Task: estimate the r2SCAN+D3(BJ) result for Hf2SnGeO8 [C222].
Answer: mean clamped-ion dielectric constant 3.866 and direction-averaged n(0) 1.966

Q: What does DFT (r2SCAN) give for Ti3Si [Cmcm]?
A: The cell length a is 5.779 Å, the cell length b is 9.516 Å, the c-axis lattice parameter is 4.495 Å, the ρ is 4.613 g cm⁻³ and the ⟨d_NN⟩ is 2.724 Å.

Q: What does DFT (PBEsol) give for Cu3Sn [P63/mmc] (+1.5% shear strain between [1-100] and [11-20])?
A: The strain energy is 0.139 meV atom⁻¹ and the shear stress component is 0.277 GPa.

Q: What does DFT (PBEsol) give for BaSrBi2S5 [Cm]?
A: The lowest ω_opt(Γ) (< 0 if imaginary) is 59.01 1/cm, the mean clamped-ion dielectric constant is 9.723 and the direction-averaged n(0) is 3.118.

Q: What does DFT (r2SCAN) give for YAuTe2 [R-3m]?
A: The calculated band gap is 1.12 eV.

Q: What does OFR2 give for Ta4W [R-3m]?
A: The cell volume per atom is 17.3 Å³ per atom.

Task: estimate the MACE-MPA-0 (machine-learned potential) result for BaTaNbO6 [Cm].
Answer: Hill-averaged shear modulus G_H 39.38 GPa, Young's modulus E in the Hill approximation 101.7 GPa, highest zone-center phonon frequency of the computed cell 793.6 1/cm, BaTa2O6–BaNb2O6 mixing energy (C2/m endmembers as reference) 1.839 meV atom⁻¹, Hill-averaged Poisson ratio 0.291 and polycrystalline longitudinal sound velocity 4.820 km s⁻¹

Q: What does DFT (r2SCAN) give for Ti5VAl2C4 [P-3m1]?
A: The electrical resistivity at 300 K is 21.6 uOhm cm.

Q: What does DFT (PBEsol) give for monoclinic WP2?
A: The formation energy from the elements is -0.48 eV atom⁻¹.

Q: What does r2SCAN+D3(BJ) give for F [C2/m] (remark: doubtful)?
A: The cell length a is 5.278 Å, the cell length b is 3.101 Å, the c-axis lattice parameter is 3.921 Å, the ρ is 2.217 g cm⁻³, the ⟨d_NN⟩ is 1.399 Å and the shortest F nearest-neighbour distance is 1.399 Å.
In the lab, F2 (solid) shows a density of 1.9 g/cm³.

Q: What does DFT (r2SCAN) give for Mg4ZnCd3Hg4 [P-43m] (on the lattice of Mg4ZnCd3In4)?
A: The ⟨d_NN⟩ is 2.780 Å and the mean distance d_avg of the 10 nearest atoms from the Hg site is 3.131 Å.

Q: What does optPBE-vdW give for ReMoS3Te [P3m1]?
A: The cell volume per atom is 20.2 Å³ per atom.

Q: What does MS-B86bl give for Au6LiAg [Cmmm] (remark: doubtful: it includes the strain energy of another functional's geometry)?
A: The formation energy from the elements is -0.20 eV atom⁻¹.

Task: estimate the vdW-DF3-opt1 result for Rb2KPdCl6 [I4/m].
Answer: cell volume per atom 28.3 Å³ per atom

Task: estimate the hybrid DFT (HSE06) result for MnFe2ZnN [P4/mmm].
Answer: mean density of states in a window of roughly ±0.2 eV centred on E_F 0.273 states/eV per atom, spin polarization near the Fermi level -58.68 % and largest single-site spin moment (m_max) 3.494 Bohr magnetons

Task: estimate the rVV10 result for PtO2F2 [P-1] (remark: without LO-TO splitting).
Answer: highest phonon wavenumber at q = 0 (without LO–TO splitting) 982 1/cm

Task: estimate the DFT (r2SCAN) result for BeHgSn2As4 [I-4].
Answer: ρ 6.160 g cm⁻³, ⟨d_NN⟩ 2.420 Å, cell length a 5.846 Å, c-axis lattice parameter 11.78 Å and mean distance d_avg of the 4 nearest atoms from the Hg site 2.626 Å

Q: What does vdW-DF3-opt1 give for TaNbAsBi [Pmm2]?
A: The formation energy from the elements is -0.05 eV atom⁻¹.

Q: What does MS0 give for Y2AgO2 [I4/mmm]?
A: The cell volume per atom is 18.3 Å³ per atom.

Task: estimate the hybrid DFT (HSE06) result for MgPdO3 [R-3].
Answer: cell volume per atom 10.4 Å³ per atom

Q: What does r2SCAN+rVV10 give for TlSnI3 [R-3] (remark: without LO-TO splitting)?
A: The highest phonon wavenumber at q = 0 (without LO–TO splitting) is 115 1/cm.

Q: What does WC give for Ti3AlCN [P-3m1] (remark: doubtful: it includes the strain energy of another functional's geometry)?
A: The formation energy from the elements is -1.15 eV atom⁻¹.

Q: What does DFT (r2SCAN) give for ordered Mg0.4Cd0.6S [Imm2] (+2% biaxial strain in the (100) plane, other dimensions held)?
A: The lowest ω_opt(Γ) (< 0 if imaginary) is 45.37 1/cm, the mean clamped-ion dielectric constant is 4.700 and the direction-averaged n(0) is 2.168.

Task: estimate the MACE-MPA-0 (machine-learned potential) result for ordered Mg0.8Hg0.2Te [R3m].
Answer: Hill-averaged shear modulus G_H 12.21 GPa, Young's modulus E in the Hill approximation 32.63 GPa, elastic constant C11 53.57 GPa, elastic constant C12 25.79 GPa, elastic constant C13 21.15 GPa and elastic constant C33 55.20 GPa